| crystal | symmetry | functional | result |
|---|---|---|---|
| Bi(SO4)(OH) | P21/c | r2SCAN | E<sub>form</sub> -1.41 eV/atom |
| monoclinic Cu<sub>2</sub>ZrTeS<sub>2</sub> | C2/m | r2SCAN | hydrostatic pressure coefficient of the energy gap -71.0 meV/GPa; calculated band gap volume deformation potential 2.71 eV; calculated a<sub>V</sub> (lowest direct gap) 1.71 eV; hydrostatic bulk modulus 38.1 GPa |
| monoclinic Sc<sub>4</sub>CPSe<sub>2</sub> | P2/m | r2SCAN | minimum Sc–C interatomic distance 2.36 Å; minimum Sc–P interatomic distance 2.57 Å; minimum Sc–Se interatomic distance 2.70 Å |
| NaCo2As3O10 | P-1 | HSE06 | largest sphere-integrated Co moment magnitude 2.63 Bohr magnetons |
| hexagonal Sc<sub>3</sub>Au<sub>2</sub>Al<sub>3</sub> | P-62m | r2SCAN | ⟨q<sub>Bader</sub>⟩(Sc) 1.57 e; ⟨q<sub>Bader</sub>⟩(Au) -2.17 e; ⟨q<sub>Bader</sub>⟩(Al) -0.12 e |
| tetragonal BaScPd | P4/nmm | r2SCAN | elastic modulus c<sub>11</sub> 37.4 GPa; elastic modulus c<sub>12</sub> 31.4 GPa; elastic modulus c<sub>13</sub> 9.8 GPa; elastic modulus c<sub>33</sub> 11.4 GPa; elastic modulus c<sub>44</sub> 6.2 GPa; elastic modulus c<sub>66</sub> 10.6 GPa |
| Zn2As2O7 | C2/c | r2SCAN | electron DOS mass m<sub>de</sub> 0.33 m_0; N<sub>C</sub> (300 K) 4.8e+18 cm^-3; energy separation between the two lowest conduction bands 2.01 eV; hole effective mass 1.9 m_0; hole DOS effective mass 3.2 m_0; VB effective density of states at 300 K 1.5e+20 cm^-3 |
| orthorhombic TiV<sub>3</sub>Mn<sub>4</sub> | Pmmm | r2SCAN | shear modulus μ 75.3 GPa; E 164 GPa; transverse contraction ratio 0.09; crystal density 6.60 g/cc; hydrostatic bulk modulus 66.2 GPa; universal elastic anisotropy (A<sub>U</sub>) 0.12 |